DFT results

r²SCAN+D3(BJ) gives Ga2SeS (P3m1) an orientationally averaged effective hole mass (harmonic average) of 0.399 m0.